First-principles data

Task: estimate the r2SCAN result for molybdenum-site tantalum in SrMoO4 in P21/c, no. 14 (1/4 substitution).
Answer: calculated width of the largest electronic gap close to EF 3.028 eV and calculated HOMO-LUMO gap 1.026 eV

Q: What does r2SCAN give for tellurium-site iodine (2-fold site) in Al5Sb3Te3 in Pm, no. 6 (1/9 substitution)?
A: The calculated width of the largest electronic gap close to EF is 1.425 eV and the calculated HOMO-LUMO gap is 0.000 eV.